- NbNiCu2 [P4mm, tetragonal], at the lattice parameters of MoNiCu2: r2SCAN+rVV10 density of electronic states g(E) within roughly 0.2 eV on either side of the Fermi level 0.588 states/eV per atom, average Fermi velocity 4.495 10⁵ m/s